DFT results

reaction MoO2(acac)2* → MoO2(CH3C(O)CHC(CH2)O)(acac)* + H* on Mo(321) precovered with 5.4 CO per nm², 1.67 nm² cell, acac: acetylacetonate by RPBE//rev-vdW-DF2 (remark: the surface itself rearranges; the layer rearranges into a higher form than its reference, and a lower one may exist) -> forward barrier E_a,fwd, referenced to the adsorbed reactant 1.09 eV, transition-state energy relative to the gas-phase reactant -0.09 eV
dissociation of adsorbed CH3CCH into adsorbed CH3CC and H on the Hf/N-terminated HfN(100) surface by RPBE//rev-vdW-DF2 -> forward barrier E_a,fwd, referenced to the adsorbed reactant 1.08 eV, transition-state energy relative to the gas-phase reactant -0.12 eV